HSE06 hybrid DFT predicts that the point defect O_i^0 in As1 O8 V1 Y2 (I-4m2) (36-atom cell, from the pure elements) (remark: doubtful: it includes the strain energy of another functional's geometry) has a defect formation enthalpy ΔHf of 1.60 eV. r2SCAN meta-GGA gives a neutral Sr vacancy (5-fold site) in Sr2CdAs2 (Cmc21) (30-atom cell, from the pure elements) a defect formation enthalpy ΔHf of 4.83 eV. HSE06 hybrid DFT gives a neutral Ge vacancy in Sn2GeSe3 (P3m1) (24-atom cell, from the pure elements) (remark: doubtful: it includes the strain energy of another functional's geometry) a defect formation enthalpy ΔHf of -0.18 eV. DFT (PBEsol) predicts that the point defect H_i^0 in Mn1 O4 Ti2 (I41/amd) (28-atom cell, from the pure elements) has a defect formation enthalpy ΔHf of 0.86 eV. WC predicts that the point defect V_Sn^0 (4-fold site) in Au2 Sn3 (P63/mmc) (40-atom cell, Sn-rich) (remark: doubtful: it includes the strain energy of another functional's geometry) has a defect formation enthalpy ΔHf of 1.05 eV. HSE06 hybrid DFT gives the point defect V_Te^0 (next to 1 Hf and 2 Ti) in a sheet of Hf2 Se4 Te2 Ti1 (27-atom cell, from the pure elements) (remark: doubtful: it includes the strain energy of another functional's geometry) a defect formation enthalpy ΔHf of 1.79 eV. DFT (PBEsol) gives the point defect V_P^0 (site 2 of 3) in Al8 As4 P3 Sb1 (Pm) (64-atom cell, from the pure elements) a defect formation enthalpy ΔHf of 3.57 eV. SOGGA11 predicts that the point defect V_Si^0 (site 5 of 5) in C3 Ge6 Si5 (Cm) (28-atom cell, from the pure elements) (remark: doubtful: it includes the strain energy of another functional's geometry) has a defect formation enthalpy ΔHf of 1.42 eV.